{"formula": "AlPS4", "sg": "P-42c", "xc": "r2SCAN", "enthalpy of formation [eV/atom]": -0.70}
{"formula": "K2FeH7", "sg": "Imm2", "case": "no spin", "xc": "r2SCAN", "enthalpy of formation [eV/atom]": -0.05}
{"formula": "TmRh₃Si₂", "sg": "Imma, #74", "xc": "r2SCAN", "remark": "4f moments left out", "net magnetic moment μ [μB/atom]": 0.00}
{"formula": "Tl₄WO₅", "sg": "I-4, #82", "xc": "r2SCAN", "D_calc [g/cc]": 7.93, "energy above the convex hull of competing phases [meV atom⁻¹]": 24, "crystal binding energy relative to isolated atoms [eV/atom]": 4.46}
{"formula": "K(NH3)BH4", "sg": "R3m", "xc": "PBE", "cell volume per atom [Å³ per atom]": 11.3}
{"formula": "RaCaSn", "sg": "P4/nmm, #129", "xc": "r2SCAN", "net magnetic moment μ [μB/atom]": 0.00}
{"formula": "SrAgSF", "sg": "P4bm, #100", "xc": "r2SCAN+rVV10", "enthalpy of formation [eV/atom]": -2.30}
{"formula": "NiRhVO₅", "sg": "C2/c, #15", "xc": "r2SCAN+U", "net magnetic moment μ [μB/atom]": 0.00}
{"formula": "Cs₂LiInF₆", "sg": "P-3m1, #164", "xc": "r2SCAN", "computed direct gap E_g^dir [eV]": 6.55}
{"formula": "Na₂LaAuO₃", "sg": "P4/mmm, #123", "xc": "r2SCAN", "cell volume per atom [Å³ per atom]": 15.6}
{"formula": "NaCuCdI4", "sg": "I-4", "xc": "r2SCAN", "D_calc [g/cc]": 4.28, "energy above the convex hull of competing phases [meV atom⁻¹]": 42, "crystal binding energy relative to isolated atoms [eV/atom]": 2.33}
{"formula": "MnC₂O₅", "sg": "Fdd2, #43", "xc": "PBE", "highest magnetic moment on any atom [Bohr magnetons]": 3.93, "saturation magnetization [T]": 0.00, "energy of the lowest non-ferromagnetic order relative to the ferromagnetic state [meV per magnetic atom]": -17}
{"formula": "La₃SbO₄Cl₄", "sg": "Pmm2, #25", "xc": "HSE06", "net magnetic moment μ [μB/atom]": 0.00}
{"formula": "Li₂FeO₃", "sg": "C2/m, #12", "xc": "r2SCAN+U", "enthalpy of formation [eV/atom]": -1.85}
{"formula": "Li₃TlMgTe₃", "sg": "Pmm2, #25", "case": "no spin", "xc": "r2SCAN+rVV10", "enthalpy of formation [eV/atom]": -0.93}
{"formula": "ScMnGa", "sg": "P4/nmm, #129", "xc": "r2SCAN", "net magnetic moment μ [μB/atom]": 0.00}
{"formula": "LiFe₂F₆", "sg": "C2/m, #12", "case": "element: Li", "xc": "r2SCAN+U", "average lithium binding energy E_b [eV/atom]": 4.06, "average potential vs. Li metal for complete Li removal [V]": 4.06, "volume expansion on Li insertion, relative to the empty host [%]": 5.7, "energy of the fully Li-extracted structure relative to competing phases [meV atom⁻¹]": 96, "voltage averaged over the extraction of all lithium [V]": 4.06}
{"formula": "CsSnIBr₂", "sg": "P4/mbm, #127", "xc": "r2SCAN+rVV10", "enthalpy of formation [eV/atom]": -1.25}
{"formula": "Mn₄Co₄NiSn", "sg": "R3m, #160", "xc": "PBE", "cell volume per atom [Å³ per atom]": 12.6}
{"formula": "AgTiBS₄", "sg": "Cmcm, #63", "xc": "r2SCAN", "cell volume per atom [Å³ per atom]": 17.3}
{"formula": "LiMnS₂", "sg": "C2/m, #12", "xc": "r2SCAN", "cell volume per atom [Å³ per atom]": 16.4}
{"formula": "CsRbCaBr₂Cl₂", "sg": "Cmcm, #63", "xc": "r2SCAN", "net magnetic moment μ [μB/atom]": 0.00}
{"formula": "TaNiBe₂B₂", "sg": "Cmmm, #65", "xc": "r2SCAN", "bulk elastic modulus [GPa]": 238}
{"formula": "Zn(OH)F", "sg": "P21", "xc": "r2SCAN", "enthalpy of formation [eV/atom]": -1.74}